DFT-r2SCAN run on 2H-AlN, germanium dopant on an aluminum site neighboring a boron dopant on an aluminum site (GeAl–BAl), charge -1 (remark: such values missed their lab check) finished: initial-state N 1s BE shift vs. pristine bulk (one atom, 1.2 Å from defect center) = -1.46 eV, initial-state N 1s BE shift vs. pristine bulk (one atom, 2.4 Å from defect center) = -1.81 eV, initial-state N 1s core-level binding energy shift relative to the pristine crystal, averaged over 2 atoms at 2.8 Å from the defect center (lower value of 2 inequivalent site types at that distance) = -0.21 eV, initial-state N 1s core-level binding energy shift relative to the pristine crystal, averaged over 2 atoms at 2.8 Å from the defect center (higher value of 2 inequivalent site types at that distance) = -0.11 eV, initial-state N 1s BE shift vs. pristine bulk (one atom, 3.6 Å from defect center) = -0.49 eV, initial-state chemical shift of the N 1s binding energy with respect to the defect-free host, averaged over 2 atoms located 3.7 Å from the center of the defect = -0.70 eV